At the r2SCAN+rVV10//rev-vdW-DF2 level, the reaction cyclo[C(O)CCHCH2CCHCHCH2]* → cyclo[C(O)CCHCHCCHCHCH2]* + H* on Rh(211) (remark: the same calculation in rev-vdW-DF2 missed its lab check; the slab's lower magnetic state isn't used) shows a forward barrier E_a,fwd, referenced to the adsorbed reactant of 0.60 eV.